InGaZnO4 (P2/m), Mg substituting for Zn next to Al substituting for Zn, Ga and Zn ordered in rows, charge +1 / r2SCAN (remark: such values missed their lab check) / initial-state chemical shift of the oxygen 1s binding energy for one atom 3.3 Å from the centre of the defect, referenced to the perfect lattice 0.37 eV / O 1s binding energy shift from the defect-free crystal in the initial-state approximation, for one atom 3.5 Å from the defect centre (lower value of 2 site types at this distance) 0.02 eV / initial-state O 1s core-level binding energy shift relative to the pristine crystal for an atom 3.5 Å from the defect center (higher value of 2 inequivalent site types at that distance) 0.51 eV / initial-state chemical shift of the oxygen 1s binding energy for one atom 4.8 Å from the centre of the defect, referenced to the perfect lattice 0.48 eV